Q: What does PBE0-D3(BJ)//ωB97X-D3(BJ) give for the gas-phase dissociative electron attachment e⁻ + Rh(thd)(CO)2 → Rh(thd)(CO)⁻ + CO (thd: 2,2,6,6-tetramethyl-3,5-heptanedionato) (remark: not checked against measurements)?
A: The thermochemical threshold energy at 0 K is 0.74 eV.

Q: What does PBE0-D3(BJ)//ωB97X-D3(BJ) give for dissociative electron capture by gaseous SiCl2Br to give SiCl2⁻ and atomic bromine (remark: not checked against measurements)?
A: The thermochemical threshold energy at 0 K is 1.03 eV.